DFT results

Crystal	Symmetry	Functional	Calculated least direct gap by G0W0 with spin-orbit coupling [eV]	Calculated excess of the least direct gap over the band gap by G0W0 with spin-orbit coupling [eV]
elpasolite Cs₂NaBiBr₆	-	G₀W₀@r²SCAN (with r²SCAN's spin-orbit coupling added)	4.64	0.27
ordered Ba₀.₅Sr₀.₅Au₂O₂	I4̄m2	G₀W₀@r²SCAN (with r²SCAN's spin-orbit coupling added)	2.19	0.00